Computed values

At the r2SCAN meta-GGA level, Arᵢ in Al₇BN₈ [Cm, #8] (an ordered alloy) (remark: this charge state isn't settled) shows a r_min(Ar–Al), charge state q = +4 of 2.37 Å. At the r2SCAN meta-GGA level, Arᵢ in ordered In₀.₂₅Al₀.₇₅P [P4̄3m, #215] (an ordered alloy) shows a r_min(Ar–Al), charge state q = +2 of 2.48 Å and a r_min(Ar–Al), charge state q = 0 of 2.55 Å.